r2SCAN molecular dynamics predicts that one impact of a neutral 8 eV He atom on adsorbate-free W(100) (normal impact, aim point at in-plane distances of 1.86 and 1.91 Å from two outermost-layer W atoms, sample at 0 K, depths referenced to the topmost host atom, negative outward) (remark: one trajectory, not a mean) has a distance between the projectile and the closest atom at time 22.8 fs of 1.47 Å, a distance between the projectile and the closest atom at time 26.6 fs of 1.65 Å, a distance between the projectile and the closest atom at time 41.2 fs of 1.78 Å, a distance between the projectile and the closest atom at time 49.7 fs of 2.22 Å, a distance between the projectile and the closest atom at time 53.4 fs of 2.59 Å and a distance between the projectile and the closest atom at time 60.7 fs of 3.57 Å.
r2SCAN molecular dynamics predicts that one impact of a neutral 15 eV Ar atom on Si(100)-(2×1):F with one F per dimer Si atom (incident along the normal, aimed at a point 0.1 Å from the highest Si atom, on a line that passes 0.59 Å from F 1.5 Å above the top and 0.10 Å from Si at the top, slab at 0 K, depths below the host's highest atom, negative above it) (remark: one trajectory, not a mean) has a distance between the projectile and the closest atom at time 59.1 fs of 2.30 Å, a distance between the projectile and the closest atom at time 99.9 fs of 2.76 Å, a distance between the projectile and the closest atom at time 142.4 fs of 3.04 Å, a distance between the projectile and the closest atom at time 184.4 fs of 2.76 Å, a distance between the projectile and the closest atom at time 253.4 fs of 3.21 Å and a distance between the projectile and the closest atom at time 286.4 fs of 3.59 Å.